An O atom (neighbours Ga at 1.95 Å (which has 4 O), In at 2.12 Å (4 O), In at 2.18 Å (5 O), In at 2.41 Å (4 O); 2.93 Å from the defect) at an O vacancy (charge +1; the missing O was bonded to 2 In and 1 Ga; nearest metals In at 2.1 Å, In at 2.2 Å, Ga at 3.0 Å, In at 3.2 Å and Ga at 3.5 Å) in am-InGaZnO4 was studied in LAK on r²SCAN geometries (remark: a learned potential made the glass; it may ionize in a larger cell; this form is never the stable one in HSE06), where its atomic s spin population ρs in the PAW sphere equals 0.015 electrons and its np↑ − np↓ within the atomic PAW sphere equals 0.074 electrons.
A freestanding 1.23-nm-thick (100)-oriented thin film of Ag (Fm-3m, no. 225) (6 atomic layers) was studied in DFT-r2SCAN (remark: this method missed its lab check on elements' work functions), where its Φ equals 4.21 eV.